Computed values

MgZr$_3$N$_4$ (Pm$\bar{3}$m) (face: (3 1 1)) was studied in DFT (r2SCAN), where its A({311})/A$_{total}$ from the Wulff construction equals 0.0 %.